DFT results

We ran TASK on HCl (hydrogen chloride) (No. 62) (at 1.5 GPa) and found that its directionally averaged hole effective mass (harmonic mean) is 1.661 m₀.
We ran r²SCAN on SrTa2O6 (P-31m) (-1.2% biaxial strain in the (10-10) plane) (remark: doubtful) and found that its directionally averaged hole effective mass (harmonic mean) is 1.269 m₀.
When Cs2KRbS6 (Cm) is calculated with PBEsol, the directionally averaged hole effective mass (harmonic mean) is 2.957 m₀, the modulus of rigidity (Hill average) is 8.43 GPa, the Young's modulus (Voigt–Reuss–Hill average) is 21.51 GPa, the ν_VRH is 0.276 and the aggregate compressional wave velocity V_P is 2.918 km s⁻¹.
When Ga5NPAs3 (No. 8) is calculated with r²SCAN (remark: doubtful: the gap is so narrow that the bands may be inverted), the directionally averaged hole effective mass (harmonic mean) is 0.092 m₀.
We ran PBEsol on In2GaAlP4 (No. 160) (+0.8% biaxial strain in the (0001) plane) and found that its directionally averaged hole effective mass (harmonic mean) is 0.200 m₀, its elastic strain energy is 1.349 meV per atom and its average in-plane normal stress (+ tensile, − compressive) is 1.221 GPa.
We ran r²SCAN+D3(BJ) on AgSbS16F6 (No. 15) (at 0.5 GPa) and found that its directionally averaged hole effective mass (harmonic mean) is 4.345 m₀.
We ran r²SCAN on Mg2HgCdSe4 (No. 156) and found that its directionally averaged hole effective mass (harmonic mean) is 0.322 m₀, its modulus of rigidity (Hill average) is 15.60 GPa, its Young's modulus (Voigt–Reuss–Hill average) is 42.42 GPa, its elastic stiffness coefficient c11 is 72.61 GPa and its elastic stiffness coefficient c12 is 42.73 GPa.
We ran LDA on B5AlN4P2 (No. 146) (-0.5% biaxial strain in the (0001) plane) and found that its directionally averaged hole effective mass (harmonic mean) is 0.865 m₀.